Computed values

Rh2NiLi2O6 [C2/m] was studied in r2SCAN+U, where its per-atom electron population of the occupied Ni(3d) states equals 8.2, its occupied Ni 3d band center relative to the Fermi level equals -3.50 eV, its per-atom electron population of the occupied Rh(4d) states equals 7.1, its occupied Rh 4d band center relative to the Fermi level equals -3.20 eV, its per-atom electron population of the occupied O(2p) states equals 5.0 and its occupied O 2p band center relative to the Fermi level equals -3.98 eV.
Rb2CaHg2Se4 [C2/m] was studied in r2SCAN+rVV10, where its per-atom electron population of the occupied Rb(4p) states equals 6.0, its rubidium 4p band centre (filled states only, valence band top at zero) equals -10.72 eV, its per-atom electron population of the occupied Hg(5d) states equals 10, its mercury 5d band centre (filled states only, valence band top at zero) equals -6.59 eV, its per-atom electron population of the occupied Se(4p) states equals 5.1 and its selenium 4p band centre (filled states only, valence band top at zero) equals -1.63 eV.
Ta2TiTe4Se2 [P3m1] was studied in r2SCAN+rVV10, where its per-atom electron population of the occupied Te(5p) states equals 4.2, its occupied Te 5p band center relative to the Fermi level equals -2.74 eV, its per-atom electron population of the occupied Se(4p) states equals 4.5 and its occupied Se 4p band center relative to the Fermi level equals -2.92 eV.
Within r2SCAN+U, NbAmCu2Ra2O8 [P4/mmm] is found to have a per-atom electron population of the occupied Nb(4d) states of 2.6, an occupied Nb 4d band center relative to the Fermi level of -5.27 eV, a per-atom electron population of the occupied O(2p) states of 5.1 and an occupied O 2p band center relative to the Fermi level of -3.63 eV.